Q: What does r²SCAN give for interstitial iodine ($\mathrm{I_{i}}$) in molybdenum (Mo) in Im$\bar{3}$m, no. 229 (p(HI) = p(H$_{2}$) = 1 bar, assuming no compound formation) (remark: not checked against measurements; the small cell strains the interstitial, raising its energy)?
A: The log10 of the equilibrium concentration of dissolved I in atoms per host atom at 100 °C is -155.1, the log10 of the equilibrium concentration of dissolved I in atoms per host atom at 400 °C is -88.1 and the log10 of the equilibrium concentration of dissolved I in atoms per host atom at 800 °C is -57.0.